DFT results

Cu5Ca2Si3 (Ibam); r²SCAN; small-sphere absorption in water over the 400–700 nm range 29 μm²/μm³; small-sphere absorption in water over the 700–1350 nm range 4.5 μm²/μm³
Pt3NiBa2Sb4 (P-4m2); r²SCAN; small-sphere absorption in water over the 400–700 nm range 22 μm²/μm³; small-sphere absorption in water over the 700–1350 nm range 8.5 μm²/μm³
AlWCo2 (P4/mmm); r²SCAN; small-sphere absorption in water over the 400–700 nm range 11 μm²/μm³; small-sphere absorption in water over the 700–1350 nm range 4.5 μm²/μm³
NiCoYGe2 (I-4m2); r²SCAN; small-sphere absorption in water over the 400–700 nm range 18 μm²/μm³; small-sphere absorption in water over the 700–1350 nm range 8.3 μm²/μm³
RhSr3 (Cmcm); r2SCAN+rVV10; small-sphere absorption in water over the 400–700 nm range 30 μm²/μm³; small-sphere absorption in water over the 700–1350 nm range 7.9 μm²/μm³
ZnAu2CuSc4 (R-3m); r²SCAN; small-sphere absorption in water over the 400–700 nm range 22 μm²/μm³; small-sphere absorption in water over the 700–1350 nm range 11 μm²/μm³
Nb3TiMg4N8 (R-3m); r²SCAN; small-sphere absorption in water over the 400–700 nm range 8.5 μm²/μm³; small-sphere absorption in water over the 700–1350 nm range 18 μm²/μm³
Ir2RhAc4 (C2/m); r²SCAN; small-sphere absorption in water over the 400–700 nm range 14 μm²/μm³; small-sphere absorption in water over the 700–1350 nm range 6.2 μm²/μm³
ZnLa2Si (Fm-3m); r²SCAN; small-sphere absorption in water over the 400–700 nm range 15 μm²/μm³; small-sphere absorption in water over the 700–1350 nm range 4.7 μm²/μm³
Ru2TiSc (P4/mmm); r²SCAN; small-sphere absorption in water over the 400–700 nm range 9.0 μm²/μm³; small-sphere absorption in water over the 700–1350 nm range 6.1 μm²/μm³
PtRhNb2 (I4/mmm); r²SCAN; small-sphere absorption in water over the 400–700 nm range 11 μm²/μm³; small-sphere absorption in water over the 700–1350 nm range 4.6 μm²/μm³
LaRh6GeSi3 (P-6m2); r²SCAN; small-sphere absorption in water over the 400–700 nm range 13 μm²/μm³; small-sphere absorption in water over the 700–1350 nm range 4.0 μm²/μm³
In3Ni3Y2La (Amm2); r²SCAN; small-sphere absorption in water over the 400–700 nm range 15 μm²/μm³; small-sphere absorption in water over the 700–1350 nm range 5.6 μm²/μm³
Sn12Pd4Ba (Im-3); r²SCAN; small-sphere absorption in water over the 400–700 nm range 14 μm²/μm³; small-sphere absorption in water over the 700–1350 nm range 3.8 μm²/μm³
ordered Ba0.5Sr0.5As2 (Pm); r2SCAN+rVV10; small-sphere absorption in water over the 400–700 nm range 9.1 μm²/μm³; small-sphere absorption in water over the 700–1350 nm range 3.5 μm²/μm³
Pt2Fe3 (P4/mmm); r²SCAN; small-sphere absorption in water over the 400–700 nm range 12 μm²/μm³; small-sphere absorption in water over the 700–1350 nm range 5.5 μm²/μm³